Calculated properties

According to HSE03, Hf₃Cr₃AsP₂ (P6̄2m, #189) has a calculated VBM–CBM gap of 0.00 eV.

At the BEEF-vdW level, PdNiGe (P2₁/m, #11) shows a calculated VBM–CBM gap of 0.00 eV.